Simulation summary

Crystal; Space group; System; Functional; Mean atomic volume [Å³ per atom]
Mn3AlGe; Pm-3m; at 10 GPa; r2SCAN meta-GGA; 17.1